Relaxed structures from a DFT study of the recoil ejection of Si from the surface of bare CoSi2(111), ending in a Si-Co-Si trilayer

They can include metastable forms, forms that only their symmetry keeps from distorting, and reference structures, such as a clean host or a free molecule. Many lattices were held, and may come from another functional. Learned potentials proposed many of the starting structures, and made any amorphous part.

A slab (27 Co and 54 Si atoms), relaxed in r2SCAN with the first 27 atoms held:
81
Lattice="11.2586 0 0 -5.6293 9.7502 0 0 0 21.6" pbc="T T F"
Si 0 0 2
Si 3.753 0 2
Si 7.506 0 2
Si -1.876 3.25 2
Si 1.876 3.25 2
Si 5.629 3.25 2
Si -3.753 6.5 2
Si 0 6.5 2
Si 3.753 6.5 2
Co 0 2.167 2.766
Co 3.753 2.167 2.766
Co 7.506 2.167 2.766
Co -1.876 5.417 2.766
Co 1.876 5.417 2.766
Co 5.629 5.417 2.766
Co -3.753 8.667 2.766
Co 0 8.667 2.766
Co 3.753 8.667 2.766
Si 1.876 1.083 3.532
Si 5.629 1.083 3.532
Si 9.382 1.083 3.532
Si 0 4.333 3.532
Si 3.753 4.333 3.532
Si 7.506 4.333 3.532
Si -1.876 7.583 3.532
Si 1.876 7.583 3.532
Si 5.629 7.583 3.532
Si 3.758 2.164 5.05
Si 7.51 2.164 5.05
Si 5.634 5.413 5.05
Si -3.748 8.664 5.05
Si 0.006 2.163 5.05
Si -1.871 5.413 5.051
Si 1.882 5.414 5.051
Si 0.005 8.663 5.05
Si 3.759 8.663 5.05
Co 1.883 1.081 5.848
Co 5.633 1.082 5.847
Co 9.385 1.081 5.847
Co 0.004 4.328 5.849
Co 3.759 4.33 5.847
Co 7.509 4.33 5.847
Co -1.872 7.581 5.849
Co 1.883 7.583 5.849
Co 5.635 7.578 5.848
Si -1.874 3.248 6.627
Si 1.88 3.248 6.627
Si 5.633 3.248 6.627
Si -3.749 6.497 6.627
Si 0.004 6.498 6.627
Si 3.756 6.497 6.627
Si -5.626 9.748 6.628
Si -1.872 9.748 6.627
Si 1.88 9.748 6.627
Si 1.882 1.078 8.148
Si 5.637 1.077 8.147
Si 9.39 1.078 8.147
Si 0.007 4.329 8.148
Si 3.759 4.329 8.148
Si 7.514 4.329 8.147
Si -1.87 7.579 8.148
Si 1.883 7.579 8.149
Si 5.636 7.58 8.148
Co -1.867 3.242 8.929
Co 1.883 3.242 8.931
Co 5.638 3.245 8.929
Co -3.747 6.497 8.93
Co 0.008 6.495 8.929
Co 3.763 6.497 8.931
Co -5.622 9.745 8.931
Co -1.871 9.746 8.931
Co 1.887 9.745 8.929
Si 0.005 2.162 9.584
Si 3.759 2.163 9.583
Si 7.512 2.163 9.582
Si -1.871 5.412 9.582
Si 1.882 5.413 9.582
Si 5.635 5.413 9.583
Si -3.747 8.663 9.584
Si 0.006 8.663 9.583
Si 3.759 8.663 9.584
